Crystal; Case; Theory; Average Bader charge of Y [e]; Average Bader charge of Hf [e]; Average Bader charge of O [e]
Pbca-type antipolar HfO2 with a cation-site Y fraction of 12.5% and a compensating O-site vacancy fraction of 3.12%, dopants filled successively into adjacent cation planes normal to the polar-phase b axis; fully relaxed Hf28Y4O62 supercell; r2SCAN+rVV10; 2.24; 2.72; -1.37